Calculated properties

r²SCAN-L run on Pt₂AgGa₂ in P3̄m1 finished: density of electronic states g(E) within roughly 0.2 eV on either side of the Fermi level = 0.340 states/eV per atom
MS-PBEl run on Ta₂V₃Re in R3̄m finished: density of electronic states g(E) within roughly 0.2 eV on either side of the Fermi level = 0.442 states/eV per atom
DFT-PBEsol run on Al4NiZn3 in P4/mmm finished: density of electronic states g(E) within roughly 0.2 eV on either side of the Fermi level = 0.378 states/eV per atom
DFT-PBEsol run on ZrCuIn in P6₃/mmc, constrained to the ZrAuIn lattice finished: density of electronic states g(E) within roughly 0.2 eV on either side of the Fermi level = 0.350 states/eV per atom, unscreened plasma energy averaged over polarisation directions = 2.958 eV, in-plane Drude plasma frequency = 3.087 eV, intraband plasma energy for polarisation parallel to the c axis = 2.679 eV, product of resistivity and electron mean free path, averaged over directions = 27.35 10⁻¹⁶ Ω m², basal-plane resistivity scaling figure of merit (ρ_0λ) = 25.01 10⁻¹⁶ Ω m²
DFT (LDA) run on ZrV₄W in F4̄3m finished: density of electronic states g(E) within roughly 0.2 eV on either side of the Fermi level = 1.508 states/eV per atom
r²SCAN+SOC run on TiCu₄Al₃ in I4/mmm finished: density of electronic states g(E) within roughly 0.2 eV on either side of the Fermi level = 0.502 states/eV per atom
N12 run on Rh₅Sb₃ in Cmmm finished: density of electronic states g(E) within roughly 0.2 eV on either side of the Fermi level = 0.898 states/eV per atom
DFT-PBEsol run on ScNi₄Ag in F4̄3m, constrained to the NdNi₄Ag lattice (remark: doubtful) finished: density of electronic states g(E) within roughly 0.2 eV on either side of the Fermi level = 1.162 states/eV per atom